When an O atom (neighbours Zn at 1.92 Å (which has 4 O), In at 2.16 Å (6 O), In at 2.17 Å (6 O), In at 2.24 Å (5 O)) in In-Ga-Zn oxide (amorphous, 4:1:1 metal atomic ratio) (defect-free quenched configuration #4) is calculated with DFT-r2SCAN (remark: not checked against measurements; a learned potential made the glass), the ΔE<sub>B</sub>(O 1s, initial state) with respect to the pristine-film O average is 0.03 eV.
We ran HISS on interstitial O in amorphous In-Ga oxide (In:Ga = 2:1) (at a site where it rests at charge 0 as a peroxide ion, with O bonded to In at 2.10 Å, In at 2.12 Å, and O bonded to In at 2.27 Å, In at 2.33 Å, Fermi level at the conduction band minimum, against ½O2) (remark: a learned potential made the glass; not checked against measurements, and a related check on crystals missed; one site in one model) and found that its charged-state formation energy (q = 0) is 1.17 eV and its charged-state formation energy (q = -2) is -1.24 eV.
We ran DFT-r2SCAN on polar o-ZrO<sub>2</sub> with 6.25% of the cations replaced by La and 1.56% of the O sites left vacant as compensation ((001) film, equibiaxial strain -3%, one SQS realization, cell contents Zr<sub>30</sub>La<sub>2</sub>O<sub>63</sub>) (remark: not checked against measurements) and found that its mean static dielectric constant at fixed strain is 24.9, its static relative permittivity ε<sub>r</sub> along the film normal at constant strain is 28.9, its ε<sub>∞</sub> (mean) is 5.02, its clamped static relative permittivity along a (long axis) is 21.1, its static dielectric tensor component ε<sub>22</sub> at constant strain is 24.6 and its static dielectric constant along the polar c axis at fixed strain is 28.9.
When OH⁻-induced Si–Si bond breaking in water at a SiH(OH)-Si edge position of the H-passivated Si10 cage mimicking Si(100) (3 extra explicit H2O, [etchant] = 1 M, associative pathway) is calculated with r²SCAN-D4/SMD//B3LYP-D4 (remark: this method missed its lab check; the change with temperature is unreliable), the log10(k<sub>Eyring</sub>/s⁻¹) per bond at 80 °C with 1 mol/L etchant is 3.7.
When an O atom (bonded to 3 Ga; 2.15 Å from the defect) at an O vacancy (charge 0; the missing O was bonded to 3 Ga; nearest metals Ga at 1.3 Å, Ga at 1.7 Å, Ga at 2.4 Å, Ga at 3.3 Å and Ga at 3.7 Å) in amorphous form of Ga<sub>2</sub>O<sub>3</sub> is calculated with HSE06 on r²SCAN geometries (remark: such values missed their lab check; a learned potential made the glass), the oxygen-17 quadrupolar coupling C_Q is 6.30 MHz.
When the gas-phase EI fragmentation SF<sub>6</sub> + e⁻ → [SF<sub>5</sub>]⁺ + F + 2e⁻ is calculated with CCSD(T)//ωB97X-D3(BJ) (remark: not checked against measurements), the thermochemical threshold at 0 K is 14.03 eV.
We ran PBE0-D3(BJ)//ωB97X-D3(BJ) on the gas-phase dissociative electron attachment e⁻ + 2-C5F8 → CF3CFCCCF3 + F⁻ (parent molecule: octafluoro-2-pentyne) (remark: not checked against measurements) and found that its thermochemical threshold at 0 K is 0.95 eV.
When the reaction Si-F + H2O → Si-OH + HF of one molecule with one Si-F bond in fluorinated silicate glass (SiOF) containing 7 at.% F (Si<sub>36</sub>F<sub>8</sub>O<sub>68</sub> cell) (for one representative 1.58 Å bond, attacked Si with Si–F 1.58 Å and Si–O 1.60, 1.60 and 1.63 Å, leaving F bonded to 1 Si) is calculated with PBE0-D3(BJ) on r²SCAN+rVV10 geometries (remark: the glass is a bond-switching model), the theoretical band gap E<sub>g</sub> at Γ of the pristine host (no molecule present) is 8.45 eV, the theoretical band gap E<sub>g</sub> of the simulation cell (Γ point, pre-reactive complex) is 7.62 eV, the theoretical band gap E<sub>g</sub> at Γ for the transition structure is 8.20 eV and the theoretical Γ-point band gap of the product supercell is 8.35 eV.
When Sn<sub>Ge</sub> in rutile GeO<sub>2</sub> (No. 136) (charge state q = 0) is calculated with HSE06 (partly with r²SCAN force constants) + T-matrix (remark: not checked against measurements), the phonon-scattering resonance frequency f<sub>res</sub> is 3.9 THz.
When Ca<sub>Ir</sub> in Ir (No. 225) is calculated with r²SCAN + defect scattering theory (remark: spin-orbit coupling would change it), the residual resistivity per atomic percent in the dilute limit is 3.95 μΩ cm per at.%.
We ran RPBE//r²SCAN+rVV10 on the reaction HF(g) → HF(surface, split or whole) on reconstructed fluorinated monoclinic ZrO<sub>2</sub>(-111) surface bearing F, after adsorption of 3.0 HF/nm² (1.33 nm² surface cell) (remark: not checked against measurements; a rebuilt layer, which a real surface needn't reach) and found that its integral reaction energy at this coverage, averaged from zero coverage is -0.28 eV and its mean ΔE<sub>rxn</sub> from 1.5 nm⁻² up to this coverage is -0.48 eV.
When a C atom (in C5H4; bonded to H and 2 C, and to 2 Mo of the surface; one of 2 alike) of the adsorbed product of the step C5H5* → C5H4* + H* (earlier: Cp is adsorbed alone) on bare Mo(110) (coverage 0.89 per nm²) is calculated with PBEsol ΔSCF on r²SCAN+rVV10 geometries (remark: not checked against measurements; the product may have lower forms), the core-level C 1s binding-energy shift (relative to C bonded to H and 2 C in gaseous CpH, 1.35 and 1.46 Å from its heavy neighbours, after adding the adsorbate-free surface's work function) is -0.91 eV.
When gaseous Co(CO)4 (10 Pa in 100 Pa N<sub>2</sub>) is calculated with unimolecular rate theory on r²SCAN-D4//PBE0-D3(BJ) (remark: the same calculation in ωB97M-V missed its lab check on main-group rates), the log₁₀ k<sub>uni</sub>,tot (s⁻¹), upper bound for one-step decomposition at T = 100 °C is 2.6, the log₁₀ k<sub>uni</sub>,tot (s⁻¹), upper bound for one-step decomposition at T = 200 °C is 4.0, the log₁₀ k<sub>uni</sub>,tot (s⁻¹), upper bound for one-step decomposition at T = 300 °C is 2.8 and the log₁₀ k<sub>uni</sub>,tot (s⁻¹), upper bound for one-step decomposition at T = 400 °C is 4.0.
We ran r²SCAN+rVV10 on pyrrole adsorbed on bare α-Al2O3(0001) (adsorbed as the whole molecule, 0.73 per square nanometre) and found that its shortest C(adsorbate)-Al(surface) bond length is 2.23 Å, its largest change in C-C bond length on adsorption is 0.024 Å, its largest C-N bond length change, adsorbed minus free molecule is -0.019 Å and its largest N-H bond length change, adsorbed minus free molecule is 0.011 Å.
When tin diffusing by the vacancy mechanism in TiAl<sub>3</sub> (No. 139) (on the Al sublattice, in a pair with one Al vacancy) is calculated with DFT-r2SCAN (remark: this method missed its lab check; an upper bound), the diffusion activation energy at constant vacancy concentration is 0.74 eV.
We ran DFT-PBEsol on Zn migration by the vacancy mechanism in hcp Ru (P63/mmc) (path: the lowest for long-range travel, on Ru's site, paired with a vacancy of Ru) (remark: a rival form or path lies close; this method missed its lab check) and found that its lowest principal value of the elastic dipole difference, saddle point minus orientation-averaged ground state (positive = expansive) is -1.7 eV, its intermediate principal value of the saddle-point elastic dipole tensor relative to the orientation-averaged ground state (positive = expansive) is 0.1 eV and its ΔP<sub>max</sub>, largest principal elastic dipole of the transition state after subtracting the orientation-averaged ground-state dipole (positive for dilatation of the crystal) is 12.7 eV.
We ran ωB97M-V//ωB97X-D3(BJ) on the gas-phase dissociative ionization e⁻ + Al(iPr) → Al⁺ + iPr + 2 e⁻ (remark: not checked against measurements) and found that its thermochemical threshold at 0 K is 8.27 eV.
We ran PBEsol + Landauer transport on the bcc Mo(110) / Si-terminated fluorite CoSi2(111) junction (bottom layer named first, 15:8 surface-cell coincidence, residual strain ≤ 2.4%, close-packed rows at 5° to those of the preceding crystal) (remark: the same calculation in r2SCAN missed its lab check on sharp joins of pure metals; an idealized interface; a layer is distorted or partly rebuilt) and found that its resistance–area product (RA) is 1.74 fΩ m², its mean electron reflectance for upward incidence from the lower Mo is 70.7 %, its R̄ (incident from the upper CoSi<sub>2</sub>) is 55.7 % and its area-normalised Landauer conductance, G/A is 0.3632 ×10¹⁵ S/m².
When Ru substituting for W in free-standing monolayer 2H-WSe<sub>2</sub> is calculated with r²SCAN+rVV10 (remark: such values missed their lab check), the charge-state transition level (0/−1) referenced to the VBM is 1.62 eV, the charge-state transition level (0/−1) under the CBM is 0.08 eV and the absolute (0/-1) transition level (vacuum level = 0) is -3.72 eV.
We ran optB88-vdW//rev-vdW-DF2 on the dissociation of adsorbed CH<sub>3</sub>CH(CH<sub>3</sub>)NC(CH<sub>3</sub>)(O)NCH(CH<sub>3</sub>)CH<sub>3</sub> into adsorbed CH<sub>3</sub>CH(CH<sub>3</sub>)NC(CH<sub>3</sub>)(O)NC(CH<sub>3</sub>)CH<sub>3</sub> and H on Co(0001) (remark: not checked against measurements) and found that its reaction energy with each species adsorbed separately is -0.30 eV.
When a single Mo adatom on W(110) under 1.5% of biaxial tension is calculated with RPBE (remark: not checked against measurements), the activation energy for adatom hopping along the easiest direction is 0.794 eV.
When Si<sub>3</sub>N<sub>4</sub> (No. 176) (β-Si<sub>3</sub>N<sub>4</sub>-type phase, tensile loading in the [0001] direction, all other stresses zero) is calculated with DFT-r2SCAN (remark: on a k-mesh that may miss the band edges), the theoretical band gap at 26.2% tensile strain is 1.70 eV and the theoretical band gap at 26.9% tensile strain is 1.70 eV.
When the 3SSF(5,3) stacking fault on the (0001) basal plane of SiC (No. 186) (4H stacking, Zhdanov indices ordered towards the Si-face side) is calculated with PBEsol on r²SCAN geometries, the electron potential energy discontinuity at the fault, positive if higher on the cation-face side is -0.249 eV.
When MoOCl4 adsorbed on a full inhibitor layer of butylphosphonic acid (bound by BuPO3H2 + OH* → PC4H10O3* + H2O; 3.4 per nm²) on a-SiO<sub>2</sub> with an OH site density of 4.1 sites/nm² (1.45 nm² supercell, gas pressure 10 Pa) is calculated with transition-state theory on r²SCAN+rVV10 (remark: not checked against measurements; one patch of a glass that a learned potential made; the slab has a lower form; with estimated vibrations), the log10(θ) at adsorption-desorption equilibrium for the intact molecule, 400 °C, reactions ignored is -7.8.
We ran PBEsol ΔSCF on r²SCAN+rVV10 geometries on a Hf atom (in Cl3Hf; bonded to 3 Cl, and to 2 O of the surface) of the adsorbed product of the step HfCl4 → HfCl3* + Cl* on bare (111) surface of cubic bixbyite In<sub>2</sub>O<sub>3</sub> (adsorbate coverage of 0.56 per nm²) (remark: not checked against measurements; the product may have lower forms; less sure for a transition metal in a compound) and found that its E<sub>B</sub>(Hf 4f7/2) − E<sub>B</sub>(Hf 4f7/2 of Hf bonded to 4 Cl in gas-phase HfCl<sub>4</sub>) is -2.60 eV.
We ran r²SCAN+rVV10//rev-vdW-DF2 on N(CH<sub>3</sub>)<sub>2</sub> adlayer on the Al/Co-terminated CoAl(110) surface (surface cell area 0.91 nm²) (remark: not checked against measurements; a forced packing, past saturation; the slab's lower magnetic state isn't used) and found that its average formation energy per adsorbate at a coverage of 6.6 nm⁻², relative to gas-phase CH<sub>4</sub>, NH<sub>3</sub> and H<sub>2</sub> is 2.45 eV.
We ran HSE06 on r²SCAN geometries on an O atom (bonded to 1 In and 2 Zn; 3.21 Å from the defect) at an O vacancy (charge 0; the missing O was bonded to 3 In; nearest metals In at 1.9 Å, In at 2.0 Å, In at 3.0 Å, Zn at 3.3 Å and In at 3.6 Å) in low-density amorphous InGaZnO<sub>4</sub> (4.75 g/cm³) (remark: such values missed their lab check; a learned potential made the glass) and found that its oxygen-17 quadrupolar coupling C_Q is 6.17 MHz.
When gaseous LaCl (name: lanthanum monochloride) is calculated with ωB97M-V//ωB97X-D3(BJ), the La 5d character of the added electron's orbital in the geometry-optimised anion is 81 %, the La 6s character of the added electron's orbital in the geometry-optimised anion is 11 %, the excess-electron orbital weight outside the occupied free-atom shells (relaxed anion) is 8 % and the RMS orbital radius of the additional electron in the relaxed negative ion is 2.0 Å.
When Y,Ge-codoped polar orthorhombic (Pca2_1) ZrO<sub>2</sub> with Y on 12.5% and Ge on 6.25% of the cation sites and compensating vacancies on 3.12% of the O sites (stress-free, Zr<sub>26</sub>Y<sub>4</sub>Ge<sub>2</sub>O<sub>62</sub> SQS supercell, one configuration) is calculated with DFT (LDA) (remark: not checked against measurements; the polar phase is strongly distorted), the theoretical VBM–CBM gap (counting any defect levels) is 3.68 eV.
We ran DFT-HSE06 on N on O's site in a stack of amorphous SiO<sub>2</sub> between TiN(001) electrodes with 1.7 more O per nm² (mixed Si/Ti site (2 Si, 1 Ti), 1.9 Å from the electrode's outermost plane at interface 1, 8.6×10¹³ cm⁻²) (remark: one site in one model; not checked against measurements) and found that its formation energy at the metal gate Fermi level, chemical potentials from N<sub>2</sub> and O<sub>2</sub> molecules is 2.83 eV.
We ran HSE06 on r²SCAN geometries on a Ga atom (bonded to 4 O; 2.77 Å from the defect) at an O vacancy holding one H (charge +1; as H on metal; the missing O was bonded to 2 Ga and 1 Zn; nearest metals Ga at 1.8 Å, Zn at 2.2 Å, Ga at 2.8 Å, Ga at 3.1 Å and Ga at 3.3 Å) in a-GaZnO (Ga:Zn = 2:1) (remark: such values missed their lab check; a learned potential made the glass) and found that its ⁷¹Ga C_Q is 28.2 MHz.
When the reaction MoCl<sub>5</sub>(gas) + 13/2 SiH<sub>2</sub>Cl<sub>2</sub>(gas) ⟶ MoSi<sub>2</sub>(solid) + 9/2 SiCl<sub>4</sub>(gas) + 13/2 H<sub>2</sub>(gas) is calculated with CCSD(T) with measured sublimation enthalpies and rev-vdW-DF2's formation energy of the solid, the 298 K reaction enthalpy is -6.91 eV.